First-principles data

Task: estimate the rev-vdW-DF2 result for Zn(acac)2 adsorbed on bare Cu(111) (coverage 0.67 per nm², intact).
Answer: shortest Zn_ads–Cu_surf bond distance 2.58 Å